{"formula": "CaNiCu2", "sg": "R-3m", "xc": "DFT (r2SCAN)", "ħω_p,a [eV]": 4.1, "c-axis plasma frequency [eV]": 3.8}
{"formula": "Sm3Rh2", "sg": "R-3", "xc": "DFT (r2SCAN)", "Drude plasma frequency [eV]": 1.9, "⟨v_F²⟩^(1/2) [×10⁶ m/s]": 0.25, "sum of the spin-up and spin-down DOS at the Fermi energy [per eV per atom]": 0.57, "EPC constant λ": 0.53, "transport electron-phonon coupling constant": 0.52, "phonon energy at which the cumulative transport electron-phonon coupling reaches half its total [meV]": 7.9}
{"formula": "LaMgZn2In", "sg": "I-4m2", "xc": "DFT (r2SCAN)", "ħω_p,a [eV]": 4.5, "c-axis plasma frequency [eV]": 4.6}
{"formula": "AuCu3-type TmTl3", "xc": "DFT (r2SCAN)", "Drude plasma frequency [eV]": 6.8, "⟨v_F²⟩^(1/2) [×10⁶ m/s]": 0.98, "sum of the spin-up and spin-down DOS at the Fermi energy [per eV per atom]": 0.48, "EPC constant λ": 0.66, "transport electron-phonon coupling constant": 0.67, "phonon energy at which the cumulative transport electron-phonon coupling reaches half its total [meV]": 6.6}
{"formula": "Zr4Al3", "sg": "P6/mmm", "xc": "DFT (r2SCAN)", "ħω_p,a [eV]": 3.3, "c-axis plasma frequency [eV]": 5.0}
{"formula": "ThCu2Si2", "sg": "I4/mmm", "xc": "DFT (r2SCAN)", "Drude plasma frequency [eV]": 3.7, "⟨v_F²⟩^(1/2) [×10⁶ m/s]": 0.57, "Allen–Dynes logarithmically averaged phonon energy [meV]": 16, "λ-weighted rms phonon frequency √⟨ω²⟩ [meV]": 23, "λ⟨ω²⟩ [meV²]": 160, "phonon energy at which the cumulative electron-phonon coupling λ(ω) reaches half its total [meV]": 13}
{"formula": "MgNiGa2", "sg": "Cmcm", "xc": "DFT (r2SCAN)", "Drude plasma frequency [eV]": 6.0, "⟨v_F²⟩^(1/2) [×10⁶ m/s]": 0.80, "sum of the spin-up and spin-down DOS at the Fermi energy [per eV per atom]": 0.33, "EPC constant λ": 0.34, "transport electron-phonon coupling constant": 0.34, "phonon energy at which the cumulative transport electron-phonon coupling reaches half its total [meV]": 17}
{"formula": "AuCu3-type ScIn3", "sg": "Pm-3m", "xc": "DFT (r2SCAN)", "Drude plasma frequency [eV]": 6.3, "⟨v_F²⟩^(1/2) [×10⁶ m/s]": 0.79, "sum of the spin-up and spin-down DOS at the Fermi energy [per eV per atom]": 0.55, "EPC constant λ": 0.56, "transport electron-phonon coupling constant": 0.55, "phonon energy at which the cumulative transport electron-phonon coupling reaches half its total [meV]": 13}